[LDA] ordered Hf₀.₂Ti₀.₈N (space group No. 71): density of states within about 0.2 eV of the Fermi level = 0.412 states/eV per atom
[PBEsol] Cu1 In1 Sn1 (space group No. 160): density of states within about 0.2 eV of the Fermi level = 0.410 states/eV per atom, mean Fermi velocity = 10.76 10⁵ m/s
[PBEsol] LiB (space group P63/mmc), on the lattice of RhB: density of states within about 0.2 eV of the Fermi level = 0.548 states/eV per atom, mean Fermi velocity = 5.480 10⁵ m/s
[PBEsol+SOC] Al1 Co3 Pt1 (space group No. 44): density of states within about 0.2 eV of the Fermi level = 0.898 states/eV per atom, largest spin moment on one atom = 1.625 μB, largest orbital moment on one atom, in size = 0.079 μB
[r2SCAN] Ni7 Rh1 (space group No. 225), (001) biaxial strain, ε = -2.4%: density of states within about 0.2 eV of the Fermi level = 1.192 states/eV per atom, spin polarisation near the Fermi level = -74.13 %, largest spin moment on one atom = 0.875 μB, orbital moment of the most magnetic element = 0.051 μB, energy relative to the unstrained cell = 12.99 meV/atom, mean in-plane stress, positive in tension = -8.335 GPa
[PBEsol] Ca1 Cu3 Pd1 Zn2 (space group No. 42), (001) biaxial strain, ε = +0.8% (remark: doubtful): density of states within about 0.2 eV of the Fermi level = 0.363 states/eV per atom
[BEEF-vdW] C4 Ta1 V2 W1 (space group No. 12), same cell size and shape as ZrWV₂C₄ (remark: doubtful: the average over energy may be far from the value at the Fermi level itself, and can even change the other way): density of states within about 0.2 eV of the Fermi level = 0.477 states/eV per atom
[LAK] Sc3Ni2Ag (space group P4/mmm): density of states within about 0.2 eV of the Fermi level = 0.650 states/eV per atom
[LAK] Ru: density of states within about 0.2 eV of the Fermi level = 0.830 states/eV per atom, mean Fermi velocity = 6.386 10⁵ m/s
[PBEsol] In4C3 (space group R-3m), +3% uniaxial strain along [11-20]: density of states within about 0.2 eV of the Fermi level = 0.056 states/eV per atom, energy relative to the unstrained cell = 6.602 meV/atom, uniaxial stress, positive in tension = 4.149 GPa
[PBEsol+D3(BJ)] Hg2 S3 Sn2 Te1 (space group No. 99): density of states within about 0.2 eV of the Fermi level = 0.334 states/eV per atom
[r2SCAN+rVV10] Al1 Ni5 Se2 (space group No. 139), (001) biaxial strain, ε = +1.5%: density of states within about 0.2 eV of the Fermi level = 0.553 states/eV per atom, energy relative to the unstrained cell = 2.860 meV/atom, mean in-plane stress, positive in tension = 2.125 GPa
[r2SCAN] Al1 As2 Ga4 N3 (space group No. 8), same cell size and shape as In₄AlN₃As₂ (remark: doubtful: a control may not isolate what it is meant to, or may not be quite as described): density of states within about 0.2 eV of the Fermi level = 0.078 states/eV per atom
[LAK] Pd3 Y2 Zn1 (space group No. 123) (remark: doubtful: the k-mesh, or the interpolation on it, may be too coarse): density of states within about 0.2 eV of the Fermi level = 0.454 states/eV per atom
[SOGGA] Fe2 N1 Ni1 Zn1 (space group No. 123): density of states within about 0.2 eV of the Fermi level = 0.742 states/eV per atom, spin polarisation near the Fermi level = -20.70 %, shear modulus (Hill average) = 100.3 GPa, Young's modulus (Hill average) = 258.4 GPa, elastic constant C11 = 392.8 GPa, elastic constant C12 = 86.47 GPa
[r2SCAN+D3(BJ)] Mo1 Pd2 (space group No. 71): density of states within about 0.2 eV of the Fermi level = 0.639 states/eV per atom, mean Fermi velocity = 4.884 10⁵ m/s
[PBEsol] Ti2 Tl3 (space group No. 43): density of states within about 0.2 eV of the Fermi level = 0.715 states/eV per atom
[PBEsol] C4 Hf3 Sn1 (space group No. 6), same cell size and shape as Ge₃SnC₄: density of states within about 0.2 eV of the Fermi level = 0.563 states/eV per atom
[HSE06] SrMnP (space group P4/nmm), at 3 GPa (remark: doubtful: the cell isn't fully relaxed): density of states within about 0.2 eV of the Fermi level = 0.400 states/eV per atom, spin polarisation near the Fermi level = -38.09 %, largest spin moment on one atom = 3.767 μB
[PBEsol] Al4 Ni1 Ru2 Ti1 (space group No. 99): density of states within about 0.2 eV of the Fermi level = 0.650 states/eV per atom
[r2SCAN] Li7 Sn1 (space group No. 2): density of states within about 0.2 eV of the Fermi level = 0.281 states/eV per atom, shear modulus (Hill average) = 10.06 GPa, Young's modulus (Hill average) = 25.84 GPa, Poisson's ratio (Hill average) = 0.283, longitudinal speed of sound in a polycrystal = 4.265 km/s, transverse speed of sound in a polycrystal = 2.345 km/s
[PBEsol] Co1 Ni5 Pt4 (space group No. 123): density of states within about 0.2 eV of the Fermi level = 1.468 states/eV per atom, spin polarisation near the Fermi level = -52.22 %, largest spin moment on one atom = 1.808 μB, magnetocrystalline anisotropy (positive for an easy axis) = 0.379 meV/atom, magnetocrystalline anisotropy per volume (positive for an easy axis) = 4.905 MJ/m³, orbital moment of the most magnetic element = 0.075 μB
[mBEEF] Ag1 Al4 Ir1 Pt2 (space group No. 47): density of states within about 0.2 eV of the Fermi level = 0.351 states/eV per atom
[optB86b-vdW] Au1 La1 Pd1 Sn2 (space group No. 129): density of states within about 0.2 eV of the Fermi level = 0.423 states/eV per atom